Simulation summary

At the DFT-PBEsol level, Ba₃Sc₂Bi₄ (C2/m) (biaxially strained by +0.75% in the (100) plane) (remark: doubtful: the gap is so narrow that the bands may be inverted) shows a mean electron effective mass of 0.69 m_e.

According to DFT-PBEsol, CoIr₃ (I4/mmm) has a density of 20.00 g/cm³, a mean distance to the nearest neighbour of 2.650 Å, a lattice constant a of 3.748 Å, a lattice constant c of 7.516 Å and a mean distance from the Ir site to its 12 nearest neighbours of 2.652 Å.

According to DFT-HSE06, Ti3Nb2VGeSi2 (Amm2) (remark: doubtful: it includes the strain energy of another functional's geometry) has a formation energy of -0.65 eV/atom.

At the mBEEF level, silver aluminium selenide (Amm2) (remark: doubtful: it includes the strain energy of another functional's geometry) shows an energy relative to the I-42d order of 155.5 meV/atom.